Computed values

Crystal & System & Theory & Remark & Bulk-referenced IP of the surface with the higher vacuum energy [eV] & Ionization energy (IE) from the bulk VBM to the lower of the two faces' vacuum levels [eV] \\
\hline
free-standing Hf$_{0.5}$Zr$_{0.5}$O$_{2}$ slab (parent phase: monoclinic P21/c, orientation: (110), cation layers: 8) & Hf and Zr in alternate planes, with 1 × (O added as a peroxide) on each face per 38 Å² cell & HSE06 on r²SCAN+rVV10 geometries & this method missed its lab check; the k-mesh can miss a band edge & 7.31 & 7.23 \\